HSE06@PBE run on Na₂CdSiO₄ (C222₁) finished: calculated smallest direct gap = 4.203 eV
PBE run on tantalum niobium phosphide Ta₂NbP₃ (P6̄) finished: density = 8.393 g/cm³, mean distance to the nearest neighbour = 2.440 Å, lattice constant a = 6.214 Å, lattice constant c = 3.240 Å, mean distance from the P site to its 5 nearest neighbours = 2.495 Å
PBE run on SiO2 (Pna21), -1.5% uniaxial strain along [001] finished: lattice constant a = 5.142 Å, lattice constant b = 7.105 Å, lattice constant c = 5.007 Å, density = 2.181 g/cm³, mean distance to the nearest neighbour = 1.626 Å, shortest distance from Si to its first shell of neighbours = 1.626 Å [observed: unstrained SiO2 (phase not stated): density = 2.65 g/cm³ (crystalline)]
WC run on CuZnSSe (P3m1), (101̄0)-plane biaxial strain: +2% finished: density of states within about 0.2 eV of the Fermi level = 0.492 states/eV per atom, mean Fermi velocity = 3.783 10⁵ m/s